orthorhombic BaSrCdSbP [Cmc21]
functional: r2SCAN+rVV10
per-atom electron population of the occupied Ba(5p) states: 6.0
centroid of the occupied Ba 5p PDOS (E_VBM = 0): -13.46 eV
per-atom electron population of the occupied Cd(4d) states: 10
centroid of the occupied Cd 4d PDOS (E_VBM = 0): -8.90 eV
per-atom electron population of the occupied Sb(5s) states: 1.8
centroid of the occupied Sb 5s PDOS (E_VBM = 0): -8.57 eV

monoclinic Ag2SnTe2 [Pm]
functional: r2SCAN+rVV10
per-atom electron population of the occupied Ag(4d) states: 9.9
centroid of the occupied Ag 4d PDOS (E_VBM = 0): -4.46 eV
per-atom electron population of the occupied Sn(5s) states: 1.9
centroid of the occupied Sn 5s PDOS (E_VBM = 0): -6.39 eV
per-atom electron population of the occupied Sn(5p) states: 1.9
per-atom electron population of the occupied Te(5s) states: 1.8

cubic Ra2MnPuO6 [Fm-3m]
functional: r2SCAN+U
per-atom electron population of the occupied Mn(3d) states: 4.8
centroid of the occupied Mn 3d PDOS (E_VBM = 0): -4.29 eV
per-atom electron population of the occupied Pu(6d) states: 1.7
centroid of the occupied Pu 6d PDOS (E_VBM = 0): -3.82 eV
per-atom electron population of the occupied Pu(5f) states: 4.8
centroid of the occupied Pu 5f PDOS (E_VBM = 0): -1.73 eV

CsRb2SiF7 [P4/mbm]
functional: r2SCAN
per-atom electron population of the occupied Cs(5p) states: 5.9
centroid of the occupied Cs 5p PDOS (E_VBM = 0): -5.44 eV
per-atom electron population of the occupied Rb(4p) states: 6.0
centroid of the occupied Rb 4p PDOS (E_VBM = 0): -8.11 eV
per-atom electron population of the occupied Si(3p) states: 0.6
centroid of the occupied Si 3p PDOS (E_VBM = 0): -5.46 eV

triclinic C8H24Cu5N34 [P-1]
functional: r2SCAN+rVV10
per-atom electron population of the occupied H(1s) states: 0.7
centroid of the occupied H 1s PDOS (E_VBM = 0): -5.99 eV

Y2Rh2Ga [C2/c]
functional: r2SCAN
per-atom electron population of the occupied Ga(4p) states: 2.3
centroid of the occupied Ga 4p PDOS (EF = 0): -2.80 eV

MgPd6Au5 [Cmmm]
functional: r2SCAN
per-atom electron population of the occupied Pd(4d) states: 9.5
centroid of the occupied Pd 4d PDOS (EF = 0): -2.13 eV
per-atom electron population of the occupied Au(5d) states: 9.7
centroid of the occupied Au 5d PDOS (EF = 0): -3.81 eV

orthorhombic YVNi2Sn2 [Pmn21]
functional: r2SCAN
per-atom electron population of the occupied Sn(5s) states: 1.4
centroid of the occupied Sn 5s PDOS (E_VBM = 0): -7.61 eV
per-atom electron population of the occupied Sn(5p) states: 3.1
centroid of the occupied Sn 5p PDOS (E_VBM = 0): -2.49 eV

monoclinic NaCa3Mg3FeSi8O24 [P2]
functional: r2SCAN+U
per-atom electron population of the occupied Fe(3d) states: 5.6
centroid of the occupied Fe 3d PDOS (E_VBM = 0): -5.51 eV
per-atom electron population of the occupied Si(3p) states: 0.9
centroid of the occupied Si 3p PDOS (E_VBM = 0): -4.47 eV
per-atom electron population of the occupied O(2p) states: 5.2
centroid of the occupied O 2p PDOS (E_VBM = 0): -2.64 eV

orthorhombic Sr2CaO3 [Fddd]
functional: r2SCAN
per-atom electron population of the occupied O(2p) states: 5.4
centroid of the occupied O 2p PDOS (E_VBM = 0): -0.85 eV

monoclinic Bi2CdGeO6 [P21/c]
functional: r2SCAN
per-atom electron population of the occupied Ge(4s) states: 0.5
centroid of the occupied Ge 4s PDOS (E_VBM = 0): -7.02 eV
per-atom electron population of the occupied Ge(4p) states: 1.0
centroid of the occupied Ge 4p PDOS (E_VBM = 0): -4.04 eV
per-atom electron population of the occupied O(2p) states: 5.1
centroid of the occupied O 2p PDOS (E_VBM = 0): -2.45 eV

Hf4Ru3Ir [I4/mmm]
functional: r2SCAN
per-atom electron population of the occupied Hf(5d) states: 2.9
centroid of the occupied Hf 5d PDOS (EF = 0): -3.52 eV
per-atom electron population of the occupied Ru(4d) states: 7.4
centroid of the occupied Ru 4d PDOS (EF = 0): -3.17 eV
per-atom electron population of the occupied Ir(5d) states: 7.9
centroid of the occupied Ir 5d PDOS (EF = 0): -4.05 eV

hexagonal CeIr3Si2 [P6/mmm]
functional: r2SCAN
per-atom electron population of the occupied Ce(5d) states: 2.2
centroid of the occupied Ce 5d PDOS (EF = 0): -3.22 eV
per-atom electron population of the occupied Ce(4f) states: 1.2
centroid of the occupied Ce 4f PDOS (EF = 0): -0.47 eV
per-atom electron population of the occupied Ir(5d) states: 8.1
centroid of the occupied Ir 5d PDOS (EF = 0): -3.45 eV

orthorhombic La5BiSb4 [Immm]
functional: r2SCAN+rVV10
per-atom electron population of the occupied La(5d) states: 1.9
per-atom electron population of the occupied La(4f) states: 0.2
centroid of the occupied La 4f PDOS (EF = 0): -1.14 eV
per-atom electron population of the occupied Bi(6s) states: 1.6
centroid of the occupied Bi 6s PDOS (EF = 0): -10.12 eV
per-atom electron population of the occupied Bi(6p) states: 3.7

monoclinic K3NaRh2O6 [C2/m]
functional: r2SCAN
per-atom electron population of the occupied K(3p) states: 5.9
centroid of the occupied K 3p PDOS (EF = 0): -13.84 eV
per-atom electron population of the occupied Rh(4d) states: 7.0
centroid of the occupied Rh 4d PDOS (EF = 0): -3.23 eV
per-atom electron population of the occupied O(2p) states: 5.0
centroid of the occupied O 2p PDOS (EF = 0): -3.42 eV

tetragonal Mn2IrGe [P4/mmm]
functional: r2SCAN
per-atom electron population of the occupied Ge(4p) states: 3.2
centroid of the occupied Ge 4p PDOS (EF = 0): -4.47 eV